Compound, Space group, Case, Theory, Remark, Surface formation energy [J/m^2]
(110) MnFe2Co surface, No. 99, 5.9 Å thick, GGA-PBEsol, -, 2.94
(11-20) PtSeTe surface, No. 156, 3.9 Å thick, GGA-PBE, doubtful: it includes the strain energy of another functional's geometry, 0.56
(110) NiCu2 surface, No. 12, 7.4 Å thick, MACE-MPA-0 (machine-learned potential), -, 1.75
(100) RuCuAl4 surface, No. 97, 9.0 Å thick, GGA-PBE, -, 1.59
(110) LiMg2Ag surface, No. 225, 11.8 Å thick, GGA-PBE, -, 0.81
(11-20) HgGeNAs surface, No. 156, 7.7 Å thick, PET-OMat-S (machine-learned potential), -, 0.30
NiAl4, I4/m, "(110) surface, 13.0 Å film", GGA-PBE, -, 0.72
(110) WNi surface, No. 123, 3.7 Å thick, GGA-PBEsol, -, 2.93